Calculated properties

a-GaZnO (Ga:Zn = 1:5), O atom (bonded to 2 Ga and 1 Zn; 2.82 Å from the defect) at an O vacancy holding one H (charge +1; as H on metal; the missing O was bonded to 1 Ga and 3 Zn; nearest metals Ga at 1.8 Å, Zn at 2.1 Å, Zn at 2.6 Å, Zn at 2.8 Å and Ga at 3.2 Å) by LAK on r2SCAN geometries (remark: such values missed their lab check; a learned potential made the glass) => ¹⁷O C_Q 4.63 MHz
amorphous In-Zn oxide (In:Zn = 1:1), O atom (bonded to 3 In and 1 Zn; 2.86 Å from the defect) at interstitial H (charge +1; as a hydroxyl; nearest metals Zn at 2.5 Å, In at 2.6 Å, In at 2.6 Å, In at 2.7 Å and In at 3.1 Å) by LAK on r2SCAN geometries (remark: such values missed their lab check; a learned potential made the glass; includes a lasting rearrangement of the glass) => ¹⁷O C_Q -2.83 MHz
amorphous phase of In-Ga-Zn-O with 10:1:1 cation stoichiometry, O atom (bonded to 4 In; 2.90 Å from the defect) at interstitial H (charge -1; as a hydroxyl; nearest metals In at 2.6 Å, In at 2.6 Å, In at 2.7 Å, In at 2.8 Å and In at 3.1 Å) by DFT-r2SCAN (remark: such values missed their lab check; a learned potential made the glass; it may ionize in a larger cell; metals trap two of the electrons, and in HSE06 such forms are almost never as stable as charge +1) => ¹⁷O C_Q 2.60 MHz, EFG asymmetry parameter η 0.60
a-InGaO (In:Ga = 1:5), O atom (bonded to 1 In and 2 Ga; 1.75 Å from the defect) at an O vacancy (charge +2; the missing O was bonded to 3 Ga; nearest metals Ga at 1.6 Å, Ga at 2.4 Å, Ga at 3.1 Å, In at 3.3 Å and Ga at 3.6 Å) by LAK on r2SCAN geometries (remark: such values missed their lab check; a learned potential made the glass; includes a lasting rearrangement of the glass) => ¹⁷O C_Q 4.97 MHz
amorphous phase of In-Ga-Zn-O with 3:1:1 cation stoichiometry, O atom (bonded to 3 In and 1 Zn at 2.10 to 2.23 Å), pristine, quenched model 8 by r2SCAN with semicore states (remark: such values missed their lab check; a learned potential made the glass) => ¹⁷O C_Q -2.60 MHz
amorphous In-Ga-Zn oxide (In:Ga:Zn = 3:2:1), O atom (bonded to 1 Ga and 3 Zn; 3.35 Å from the defect) at an O vacancy (charge +2; the missing O was bonded to 1 In and 2 Ga; nearest metals Ga at 1.7 Å, In at 2.4 Å, Ga at 2.9 Å, Ga at 3.0 Å and In at 3.4 Å) by HSE06 on r2SCAN geometries (remark: such values missed their lab check; a learned potential made the glass; includes a lasting rearrangement of the glass) => ¹⁷O C_Q 3.89 MHz
a-InGaO (In:Ga = 2:1), O atom (bonded to 2 In and 1 Ga at 1.86 to 2.12 Å), pristine, quenched model 7 by r2SCAN with semicore states (remark: such values missed their lab check; a learned potential made the glass) => ¹⁷O C_Q 4.25 MHz
a-InGaO (In:Ga = 3:1), O atom (bonded to 3 In and 1 Ga; 3.18 Å from the defect) at an O vacancy (charge +2; the missing O was bonded to 3 In; nearest metals In at 2.4 Å, In at 2.6 Å, In at 2.8 Å, In at 2.8 Å and Ga at 2.9 Å) by LAK on r2SCAN geometries (remark: such values missed their lab check; a learned potential made the glass) => ¹⁷O C_Q 3.62 MHz
a-InZnO (In:Zn = 1:2), O atom (bonded to 2 In and 2 Zn; 3.03 Å from the defect) at an O vacancy (charge +2; the missing O was bonded to 2 In and 2 Zn; nearest metals In at 2.4 Å, Zn at 2.5 Å, Zn at 2.7 Å, In at 2.8 Å and Zn at 2.9 Å) by LAK on r2SCAN geometries (remark: such values missed their lab check; a learned potential made the glass; includes a lasting rearrangement of the glass) => ¹⁷O C_Q -2.50 MHz
a-GaZnO (Ga:Zn = 2:1), O atom (bonded to 2 Ga and 1 Zn; 3.38 Å from the defect) at interstitial H (charge -1; as a hydroxyl; nearest metals Ga at 2.5 Å, Ga at 2.5 Å, Ga at 2.6 Å, Ga at 3.0 Å and Ga at 3.1 Å) by LAK on r2SCAN geometries (remark: such values missed their lab check; a learned potential made the glass; metals trap two of the electrons; includes a lasting rearrangement of the glass) => ¹⁷O C_Q 4.55 MHz
amorphous phase of In-Ga-Zn-O with 1:2:1 cation stoichiometry, O atom (bonded to 2 Ga and 1 Zn at 1.83 to 1.94 Å), pristine, quenched model 6 by r2SCAN with semicore states (remark: such values missed their lab check; a learned potential made the glass) => ¹⁷O C_Q 4.07 MHz
amorphous phase of In-Ga-Zn-O with 2:1:3 cation stoichiometry, O atom (bonded to 3 Zn; 2.30 Å from the defect) at interstitial H (charge +1; as a hydroxyl; nearest metals Ga at 2.4 Å, Zn at 2.6 Å, Zn at 2.7 Å, In at 2.7 Å and Ga at 3.0 Å) by DFT-r2SCAN (remark: such values missed their lab check; a learned potential made the glass) => ¹⁷O C_Q 3.62 MHz, EFG asymmetry parameter η 0.83
amorphous In-Ga-Zn oxide (In:Ga:Zn = 2:3:1), O atom (bonded to 3 Ga at 1.87 to 1.91 Å), defect-free, quenched sample 5 by LAK on r2SCAN geometries (remark: such values missed their lab check; a learned potential made the glass) => ¹⁷O C_Q 5.51 MHz
amorphous In-Ga-Zn oxide (In:Ga:Zn = 1:1:2), O atom (bonded to 2 Ga and 1 Zn; 3.77 Å from the defect) at interstitial H (charge -1; as a hydroxyl; nearest metals Zn at 2.5 Å, Zn at 2.6 Å, Ga at 2.7 Å, In at 2.9 Å and Zn at 3.0 Å) by DFT-r2SCAN (remark: such values missed their lab check; a learned potential made the glass; metals trap two of the electrons, and in HSE06 such forms are almost never as stable as charge +1; includes a lasting rearrangement of the glass) => ¹⁷O C_Q 4.69 MHz, EFG asymmetry parameter η 0.42
amorphous Ga-Zn oxide (Ga:Zn = 5:1), O atom (bonded to 2 Ga and 1 Zn; 3.32 Å from the defect) at interstitial H (charge +1; as a hydroxyl; nearest metals Ga at 2.3 Å, Ga at 2.4 Å, Ga at 2.5 Å, Ga at 2.6 Å and Ga at 3.4 Å) by DFT-r2SCAN (remark: such values missed their lab check; a learned potential made the glass; includes a lasting rearrangement of the glass) => ¹⁷O C_Q 5.22 MHz, EFG asymmetry parameter η 0.38
amorphous phase of In-Ga-Zn-O with 5:1:3 cation stoichiometry, O atom (bonded to 2 In and 1 Ga; 3.65 Å from the defect) at an O vacancy (charge +2; the missing O was bonded to 2 In and 1 Ga; nearest metals In at 1.4 Å, In at 2.5 Å, Zn at 2.9 Å, Ga at 3.0 Å and Zn at 3.3 Å) by DFT-r2SCAN (remark: such values missed their lab check; a learned potential made the glass; includes a lasting rearrangement of the glass) => ¹⁷O C_Q -2.92 MHz, EFG asymmetry parameter η 0.70